Within RPBE, a (130)-oriented orthorhombic V3SiN surface in Cmcm is found to have a RPBE E_ads(N2, molecular) of -0.26 eV. The (101) surface of LaZnGa in Pnma was studied in RPBE, where its RPBE E_ads(N2, molecular) equals -0.24 eV. a (210)-oriented orthorhombic MoTcP surface in Pnma was studied in RPBE, where its RPBE E_ads(N2, molecular) equals -0.53 eV. a (112)-oriented tetragonal AcCuSi surface in I4_1md was studied in RPBE, where its RPBE E_ads(N2, molecular) equals -0.12 eV. Within RPBE, a (112)-oriented monoclinic OsRh2Ir2 surface in C2/m is found to have a RPBE E_ads(N2, molecular) of -0.36 eV. Within RPBE, a (001)-oriented orthorhombic CaThZr2Sb2 surface in Pmma is found to have a RPBE E_ads(N2, molecular) of -0.47 eV. The (111) surface of PuFeC2 in Amm2 was studied in RPBE, where its RPBE E_ads(N2, molecular) equals -0.23 eV.